DFT results

formula, system, functional, remark, result
indium phosphide InP, "phosphorus vacancy defect, charge +1, atom: In with 3 P at 2.60 to 2.65 Å and 1 In at 3.27 Å, 2.1 Å from the defect", PBEsol ΔSCF on r²SCAN geometries, "such values missed their lab check, which had only other elements; one k-point can split like atoms by about 0.3 eV", change in indium 3d binding energy from its perfect-crystal value 0.13 eV
adsorbed AlBr₃ on the Al-terminated γ-TiAl(110) surface, -, detailed balance with unit sticking on r²SCAN+rVV10//rev-vdW-DF2, the same calculation in rev-vdW-DF2 missed its lab check on binding energies; the slab's lower magnetic state isn't used, log10 k_des (s⁻¹) at 200 °C -6.2; log10 k_des (s⁻¹) at 300 °C -2.3; log10 k_des (s⁻¹) at 400 °C 0.5